Computed values

RPA@r²SCAN run on Ag7Zn in Fm-3m (remark: doubtful: it includes the strain energy of another functional's geometry) finished: formation energy = -0.02 eV/atom
DFT-PBEsol run on Mg3S2Te in P-3m1 finished: volume = 20.0 Å³/atom
DFT (LDA) run on CCdFKO3 in P-6m2 finished: formation energy = -1.91 eV/atom
DFT-PBEsol run on FeGeReRh in F-43m finished: formation energy = 0.23 eV/atom
DFT-PBEsol run on AgTaW2 in Fm-3m (remark: doubtful: the cell is unstable against strain in DFT) finished: elastic constant C11 = 206.1 GPa, elastic constant C12 = 252.5 GPa, elastic constant C44 = 91.48 GPa
DFT-HSE06 run on Sc2CuInO5 in P3m1, at 3 GPa finished: calculated band gap = 0.18 eV
PET-OMat-S (machine-learned potential) run on NbRh6W in P-3m1 finished: elastic constant C44 = 100.3 GPa, Poisson's ratio (Hill average) = 0.293, longitudinal speed of sound in a polycrystal = 5.747 km/s, transverse speed of sound in a polycrystal = 3.108 km/s, elastic Debye temperature = 422.7 K
DFT (LDA) run on Al2C6Cl10N2S4 in P-1, at 1.5 GPa finished: electron effective mass = 1.35 m_e
DFT-PBEsol run on RhGe2 in Fm-3m finished: bulk modulus = 141 GPa
MS1 run on chalcopyrite GeMgP2 finished: calculated band gap = 1.99 eV [observed: GeMgP2 (sphalerite, F-43m): band gap 2.0 eV]
DFT-r2SCAN run on CuLa2Sn6 in Amm2 finished: formation energy = -0.53 eV/atom
rVV10 run on CdPtSn in F-43m (remark: without LO-TO splitting) finished: highest zone-center phonon = 127 cm-1
DFT-r2SCAN run on W2CoNiAl4 in P4mm finished: bulk modulus = 197 GPa
vdW-DF-C09 run on Co6N in P-31m, spins alternating (0001) planes finished: density of states within about 0.2 eV of the Fermi level = 2.244 states/eV per atom, largest spin moment on one atom = 0.543 μB
r²SCAN+D4 run on SbSe3Te in P21/m, at 6 GPa finished: density of states within about 0.2 eV of the Fermi level = 0.149 states/eV per atom
DFT-PBEsol run on BeCu2GeSe4 in I-42m finished: volume = 20.0 Å³/atom
r²SCAN+rVV10 run on C8H8OSe2 in P-1, at 2 GPa (remark: doubtful) finished: electron effective mass = 3.78 m_e
DFT (LDA) run on CaGa2GeO6 in R-3 (remark: doubtful: it includes the strain energy of another functional's geometry) finished: formation energy = -2.40 eV/atom
PET-MAD-S 1.6 (machine-learned potential) run on Ge6Se5Te in C2/m, -3% uniaxial strain along [100] finished: energy relative to the unstrained cell = 3.706 meV/atom, uniaxial stress, positive in tension = -1.612 GPa
DFT-HSE06 run on As2BGa2N in P3m1 (remark: doubtful: it includes the strain energy of another functional's geometry) finished: formation energy = -0.09 eV/atom
TM run on AgBaGa3 in I4mm, +3.38% shear strain between [001] and [100] finished: calculated band gap = 0.00 eV
DFT-PBEsol run on Fe2NiZnP in P4/mmm (remark: not the ground state) finished: density of states within about 0.2 eV of the Fermi level = 0.826 states/eV per atom, spin polarisation near the Fermi level = -51.45 %, elastic constant C11 = 322.0 GPa, elastic constant C12 = 15.02 GPa, elastic constant C13 = 30.61 GPa, elastic constant C33 = 341.6 GPa
DFT-HSE06 run on S2VZr in Pmma finished: largest spin moment on one atom = 2.297 μB
DFT-r2SCAN run on Ag2CuInS4 in I-42m, +1.6% biaxial strain in the (001) plane, other dimensions held finished: mean distance to the nearest neighbour = 2.370 Å, shortest distance from Ag to its first shell of neighbours = 2.516 Å, longest distance from Ag to its first shell of neighbours = 2.516 Å
DFT-PBEsol run on As3GaIn2 in C2/m, at 1 GPa finished: longest distance from In to its first shell of neighbours = 3.252 Å, change in volume = -1.640 %
PBEsol+DMFT run on CuZrF6 in P-1 finished: calculated band gap = 6.21 eV
MACE-MPA-0 (machine-learned potential) run on Ga2AlPTe3 in Cm finished: bulk modulus = 40 GPa
LAK run on AsIn3N2 in I-4m2 finished: density of states within about 0.2 eV of the Fermi level = 0.128 states/eV per atom
OFR2 run on AsTe2 in P-3m1 (remark: doubtful: the k-mesh, or the interpolation on it, may be too coarse) finished: density of states within about 0.2 eV of the Fermi level = 0.686 states/eV per atom, mean Fermi velocity = 9.040 10⁵ m/s
PET-OMAD-S (machine-learned potential) run on As3Ga2In2P in F-43m finished: Vickers hardness (empirical estimate) = 4.507 GPa, longitudinal speed of sound in a polycrystal = 4.373 km/s, transverse speed of sound in a polycrystal = 2.388 km/s, elastic Debye temperature = 272.0 K
DFT-HSE06 run on Cu2Pd3W in P4/mmm finished: calculated band gap = 0.00 eV
r²SCAN+SOC run on Au2La3Si4 in C2/m finished: density of states within about 0.2 eV of the Fermi level = 0.468 states/eV per atom